First-principles data

compound & symmetry & functional & mean Bader atomic volume of yttrium [Å^3] & mean Bader atomic volume of nickel [Å^3] & mean Bader atomic volume of tin [Å^3] \\
\hline
Y2NiSn2 & C2/m & r²SCAN & 17.4 & 19.5 & 31.0 \\